Computed values

According to HSE, BaCu2Si (R-3m) has a density of states within about 0.4 eV of the Fermi level of 0.322 states/eV per atom.
According to B1WC, the Pb(Mg) defect in orthorhombic MgSiO₃ perovskite (1-in-8 replacement) has a calculated widest gap near the Fermi level of 5.011 eV and a calculated gap between filled and empty levels of 5.011 eV. Experiment gives undoped MgSiO3 (enstatite, Pbca) a band gap of 8.8 eV (300 K, normal-incidence specular reflectance).